First-principles data

formula; case; method; remark; overall barrier to travel 10 Å from the most stable position [eV]
an extra K atom in amorphous Si2N2O; charge +1, mean over cells; DD-PBE0 on r²SCAN geometries; "not checked against measurements; a learned potential made the glass; the guest binds to a flaw of the glass in some cells"; 5.06
single interstitial Ru atom in a-Y2Si2O7; q = 0, mean over supercells; PBEsol on r²SCAN geometries; "not checked against measurements; a learned potential made the glass; a saddle is unconfirmed"; 2.55
single interstitial Ru atom in a-ZrO2; q = 0, mean over supercells; HSE06 on r²SCAN geometries; "not checked against measurements; a learned potential made the glass; an electronic state is unsure"; 2.53
a-SiOₓ with x = 1.5 and one extra Li atom; q = +1, mean over supercells; DD-PBE0 on r²SCAN geometries; "not checked against measurements; the glass is a bond-switching model"; 0.69
an extra Ba atom in hydrogenated amorphous silicon nitride (SiN:H) with 20% H; charge 0, mean over cells; DD-PBE0 on r²SCAN geometries; "not checked against measurements; the glass is a bond-switching model; a lower path may be missing; may be too low, as a lower state was found"; 4.05
interstitial Li atom in organosilicate glass (SiCOH) with one methyl per three Si atoms; q = +1, mean over supercells; r²SCAN+rVV10 on r²SCAN geometries; "not checked against measurements; the glass is a bond-switching model"; 0.74
an extra K atom in hydrogenated amorphous silicon carbonitride (SiCN:H) with 21% H; charge +1, mean over cells; r2SCAN; "not checked against measurements; the glass is a bond-switching model; the guest binds to a flaw of the glass in some cells; a lower path may be missing"; 2.73
one Mg atom inserted into a silicon-rich a-SiN:H network containing 13% hydrogen; q = 0, mean over supercells; PBEsol on r²SCAN geometries; "not checked against measurements; the glass is a bond-switching model; a lower path may be missing"; 2.65